Simulation summary

With PBE, we obtain for the ruthenium silicide RuSi$_{2}$ (space group No. 225) a volume of 15.2 Å³/atom.

With PBEsol, we obtain for wurtzite germanium carbide (space group No. 186) (P = 1.5 GPa) a change in volume of -0.782 %.

With WC, we obtain for intermetallic Ti$_{2}$Zn (space group No. 139) (lattice parameters set to Hf$_{2}$Zn values) a theoretical band gap of 0.00 eV.

Calculations on the gold niobium phosphide AuNbP$_{2}$ (space group No. 166) with PBEsol yield an energy of formation of -0.12 eV/atom.

With SevenNet-0 (machine-learned potential), we obtain for rock-salt HfC (space group Fm-3m) an energy of formation of -1.00 eV/atom. When it is measured, the formation enthalpy is -230.1 kJ/mol (298 K).

Calculations on intermetallic NiPd (space group No. 12) with PBEsol yield a net moment of 0.54 μB/atom.

Calculations on zinc indium telluride (ZnIn$_{2}$Te$_{4}$) (space group No. 82) with HSE06@PBE yield a theoretical smallest direct gap of 1.583 eV. As measured, it has a smallest direct gap of 1.87 eV (reflectivity).

With PBE, we obtain for GaSrGeH (space group No. 156) (lattice parameters set to CaGaGeH values) a mean distance from the Sr site to its 3 nearest neighbours of 2.429 Å.

Calculations on Cu2PtWO6 (space group R-3) with PBE+U (remark: doubtful: the gap is so narrow that the bands may be inverted) yield a hole mass (harmonic mean over directions) of 1.217 m_e.

With PW91, we obtain for the indium aluminum arsenide InAlAs$_{2}$ (space group No. 38) (lattice parameters set to InAlSb$_{2}$ values) (remark: doubtful: it relaxed to a cell whose proportions differ from the given one's by over 8%) a density of states within about 0.2 eV of the Fermi level of 0.513 states/eV per atom and a mean Fermi velocity of 5.290 10⁵ m/s.

Calculations on A15 SnTa$_{3}$ with PBEsol yield an energy of formation of -0.09 eV/atom.

With PBE, we obtain for the gold lithium chloride AuLi$_{5}$Cl$_{6}$ (space group No. 146) (under uniaxial strain of +1.2% in the [0001] direction) a mean electron mass of 0.60 m_e.

Calculations on the gold gallium chloride AuGaCl$_{4}$ (space group No. 12) with vdW-DF-C09 yield a theoretical smallest direct gap of 1.377 eV.

Calculations on the hafnium silicide Hf$_{5}$Si$_{3}$ (space group No. 193) with WC (remark: doubtful: it includes the strain energy of another functional's geometry) yield an energy of formation of -0.78 eV/atom. Experiment gives Hf5Si3 (P63/mcm) a formation enthalpy of -559 kJ/mol (298 K).

With vdW-DF-cx, we obtain for CrMoN2 (space group Pmm2) (-1.5% biaxial strain in the (001) plane, other dimensions held) a theoretical band gap of 0.00 eV.

Calculations on the gallium indium yttrium arsenide GaInY$_{2}$As$_{4}$ (space group No. 123) with PET-OMAD-S (machine-learned potential) yield an energy of formation of -0.69 eV/atom.

With PBE+D3(BJ), we obtain for Sn$_{2}$NbS$_{3}$Se$_{3}$ (space group No. 156) (-3% (0001) biaxial strain) a lattice constant a of 3.514 Å, a lattice constant c of 18.01 Å, a density of 5.720 g/cm³, a mean distance to the nearest neighbour of 2.577 Å, a shortest distance from Sn to its first shell of neighbours of 2.543 Å and a longest distance from Sn to its first shell of neighbours of 2.641 Å.

With vdW-DF2, we obtain for Mn2Rh2SbIn3 (space group Pm) (on the lattice of Mn2Rh2SbBi3) a net moment of 0.00 μB/atom.

Calculations on the calcium gallium arsenide CaGa$_{2}$As$_{2}$ (space group No. 166) (under uniaxial strain of -2% in the [11-20] direction) with PET-OMAD-S (machine-learned potential) yield a volume of 22.4 Å³/atom.

With PBEsol, we obtain for ceria (ceric oxide) (space group No. 225) (+1% (001) biaxial strain) an energy relative to the unstrained cell of 2.866 meV/atom and a mean in-plane stress, positive in tension of 3.889 GPa.

With HSE03, we obtain for the silver bismuth tantalum oxide AgBiTa$_{4}$O$_{12}$ (space group No. 2) a theoretical smallest direct gap of 3.714 eV.

Calculations on a sheet of tungsten(IV) sulfide (WS$_{2}$) with PBE yield a highest zone-centre vibration of the computed cell of 425.3 cm⁻¹.

Calculations on PbSbAsO$_{6}$ (space group No. 149) (-1% (0001) biaxial strain) with PBE yield a static permittivity of 18.5.

With PET-OMat-S (machine-learned potential), we obtain for Ga4SbAs3 (space group P3m1) a volume of 25.4 Å³/atom.